Simulation summary

ωB97M-V//ωB97X-D3(BJ) run on the gas-phase ion-pair formation e⁻ + OsOCl → OsO⁺ + Cl⁻ + e⁻ (remark: not checked against measurements; a ground state's spin is unsure) finished: thermochemical threshold at 0 K = 10.00 eV